Computed values

compound & space group & system & functional & WF [eV] \\
\hline
TiNiAl6 (010) & No. 12 & film 7.8 angstroms in thickness & r2SCAN & 4.28 \\
Zr2Co2Sn & - & (100) film, about 11 Å thick (on the ordered crystal's own axes) & r2SCAN & 3.41 \\